DFT results

Within harmonic transition-state theory on optB88-vdW//rev-vdW-DF2, the reaction CCO* → C2* + O* on Mo(110) (remark: the same calculation in rev-vdW-DF2 missed its lab check on barriers) is found to have a base-10 logarithm of the forward reaction rate constant in s⁻¹ at 200 °C of 7.5, a base-10 logarithm of the forward reaction rate constant in s⁻¹ at 300 °C of 8.4, a base-10 logarithm of the forward reaction rate constant in s⁻¹ at 400 °C of 9.1 and a log10 of the reverse rate constant in s⁻¹ at 300 °C, per site at unit coverages of -10.6. decomposition of adsorbed CCHCHCHCCHC to adsorbed CHCCHCHCHC and adsorbed atomic carbon on the Ir(111) surface was studied in harmonic transition-state theory on r²SCAN+rVV10//rev-vdW-DF2 (remark: the same calculation in rev-vdW-DF2 missed its lab check on barriers), where its base-10 logarithm of the forward reaction rate constant in s⁻¹ at 200 °C equals -7.0, its base-10 logarithm of the forward reaction rate constant in s⁻¹ at 300 °C equals -3.3, its base-10 logarithm of the forward reaction rate constant in s⁻¹ at 400 °C equals -0.7 and its log10 of the reverse rate constant in s⁻¹ at 300 °C, per site at unit coverages equals -3.1. Within harmonic transition-state theory on r²SCAN+rVV10//rev-vdW-DF2, the reaction Ru(acac)* + H* → Ru* + Hacac* on Ru(10-11) (Hacac: acetylacetone (enol), acac: acetylacetonate) (remark: the same calculation in rev-vdW-DF2 missed its lab check on barriers; close to its periodic image, so may depend on the cell's size; the saddle is only one stage's, and another may be higher; DFT didn't follow the whole path) is found to have a log10 of the forward reaction rate per site in s⁻¹ at unit coverages and 200 °C of -4.6, a log10 of the forward reaction rate per site in s⁻¹ at unit coverages and 300 °C of -1.5, a log10 of the forward reaction rate per site in s⁻¹ at unit coverages and 400 °C of 0.7 and a log10 of the reverse rate constant in s⁻¹ at 300 °C, per site at unit coverages of 6.2. the reaction Rh(EtCp)* + H* → Rh* + EtCpH* on Rh(111) (EtCpH: 1-ethylcyclopentadiene) was studied in harmonic transition-state theory on optB88-vdW//rev-vdW-DF2 (remark: the same calculation in rev-vdW-DF2 missed its lab check on barriers; the saddle is only one stage's, and another may be higher; DFT didn't follow the whole path), where its log10 of the forward reaction rate per site in s⁻¹ at unit coverages and 200 °C equals -1.8, its log10 of the forward reaction rate per site in s⁻¹ at unit coverages and 300 °C equals 0.8, its log10 of the forward reaction rate per site in s⁻¹ at unit coverages and 400 °C equals 2.7 and its log10 of the reverse rate constant in s⁻¹ at 300 °C, per site at unit coverages equals 9.2.